Calculated properties

PET-MAD-S 1.6 (machine-learned potential) gives Au2Cu2SnSb [I4mm] a formation enthalpy of -0.01 eV per atom.
PBEsol predicts that monoclinic BaLaAgS<sub>3</sub> [C2/m] has a calculated maximum gap around the Fermi energy of 1.038 eV and a calculated occupied-unoccupied gap of 1.038 eV.
PBEsol predicts that a Ti atom occupying a Sc lattice site (Ti<sub>Sc</sub>) in a sheet of ScI<sub>3</sub> (1 of 8 replaced) has an ionization energy of 4.79 eV.
LDA gives a (11-20)-oriented trigonal ordered AlP<sub>0.25</sub>As<sub>0.75</sub> surface [P3m1] (t<sub>film</sub> = 6.0 Å) (remark: doubtful: it includes the strain energy of another functional's geometry) a surface energy γ of 0.95 J/m².
r2SCAN+D3(BJ) gives rhombohedral BiGaSnTe [R3m] an a-axis length of 4.296 Å, a unit-cell parameter c of 25.56 Å, a D<sub>calc</sub> of 6.401 g/cm^3, an average nearest-neighbor distance ⟨d<sub>NN</sub>⟩ of 2.705 Å and a mean layer spacing of 8.520 Å.
rev-vdW-DF2 predicts that neutral interstitial C (C<sub>i</sub>) in tetragonal BaSn<sub>2</sub>Ge<sub>2</sub> [I4/mmm] (vs. pure elements, 25 atoms/cell) (remark: doubtful: it includes the strain energy of another functional's geometry) has a formation energy of 2.88 eV.
r²SCAN gives neutral Zn on the Rh site (Zn<sub>Rh</sub>) (6-fold site) in tetragonal SrRh<sub>2</sub>Zn<sub>2</sub> [I4/mmm] (30 atoms/cell) an electronic density of states near the Fermi level (within about 0.4 eV) of 0.514 states/eV per atom.
Experimentally, undoped ZrO2 (tetragonal, P42/nmc) has a band gap of 5.8 eV. HSE06 predicts that Zn substituting for Zr in ZrO2 [P42/nmc] (1 in 8) has a calculated maximum gap around the Fermi energy of 4.589 eV, a calculated occupied-unoccupied gap of 0.000 eV, a total spin magnetic moment of the cell of 2 μ_B and a maximum atom-resolved spin moment of 0.288 μ_B.
PBEsol gives a (10-10)-oriented rhombohedral RbAgF<sub>2</sub> surface [R-3m] (t<sub>film</sub> = 4.7 Å) an average nearest-neighbor distance ⟨d<sub>NN</sub>⟩ of 2.160 Å, a height difference between the highest and lowest nuclei in the film of 4.118 Å and a minimum atomic pair distance r<sub>min</sub> of 2.022 Å.
r²SCAN predicts that a (110)-oriented tetragonal Ti<sub>2</sub>CrCo surface [P4/mmm] (t<sub>film</sub> = 6.3 Å) (remark: doubtful) has an average nearest-neighbor distance ⟨d<sub>NN</sub>⟩ of 2.525 Å, a height difference between the highest and lowest nuclei in the film of 4.338 Å and a minimum atomic pair distance r<sub>min</sub> of 2.426 Å.
LDA predicts that the (001) surface of TaNbN [P21/m] (10.8 Å film) (remark: doubtful: it includes the strain energy of another functional's geometry) has a surface energy γ of 3.30 J/m².
PBEsol+DMFT gives a Pd atom occupying a Mg lattice site (Pd<sub>Mg</sub>) in cubic Mg<sub>2</sub>C [Fm-3m] (x_Pd = 2.5%) a largest persistent d-electron local moment in the paramagnet of 0.040 μ_B and a largest instantaneous d-electron local moment of 0.485 μ_B.